CuLa4 in I4/m, #87 by r²SCAN → volume scaling exponent of the magnetic moment 1.95, bulk modulus (K) 29.5 GPa
GeTaY in I4/mmm, #139 by r²SCAN → volume scaling exponent of the magnetic moment -0.03, bulk modulus (K) 107 GPa